{"compound": "amorphous HfO₂ with 6.7 F atoms/nm²", "system": "C atom (bonded to 3 H and N; one of 2 alike) of intact adsorbed HNMe2, θ = 0.84 nm⁻²", "method": "PBEsol ΔSCF on r2SCAN+rVV10 geometries", "remark": "its lab check passed, but had no case like this; one small patch, and a learned potential made the glass; the surface is metastable, as it has a lower form; a bond of the surface opens", "C 1s core-level binding energy (CLBE, from the surface's pre-adsorption vacuum level, aligned to one measured peak) [eV]": 291.48}